DFT results

Crystal; Case; Method; Remark; CQ(⁵⁹Co) [MHz]
Si; substitutional Co impurity, charge 0, spin 1/2, about C3v symmetry, nucleus: Co with 4 Si at 2.31 to 2.33 Å, part of the defect and with the most spin; r2SCAN on HSE06 geometries; "not checked against measurements; not fully relaxed; may be spin-contaminated"; -68.4